Crystal	Method	Remark	ΔE_rxn (species adsorbed separately) [eV]
surface step CH2CHC(O)CHCHCHC* + O* → CH2CHC(O)CHCCHC* + OH* on the (111) face of rhodium	optB88-vdW//rev-vdW-DF2	not checked against measurements	0.41
the reaction HCOOH* + O* → HCOO* + OH* on Ru(0001)	r²SCAN+rVV10//rev-vdW-DF2	not checked against measurements	-0.42
splitting of adsorbed cyclo[CH(SiCl)CHCHCHCH] into adsorbed Cp and adsorbed SiCl on the Ni/Si-terminated (111) facet of NiSi	RPBE//rev-vdW-DF2	not checked against measurements	-0.90
surface reaction Al(CH3)2_ads → Al(CH3)_ads + CH3_ads on RuAl(100), Al termination	r²SCAN+rVV10//rev-vdW-DF2	this method puts whole depositions too far uphill	0.66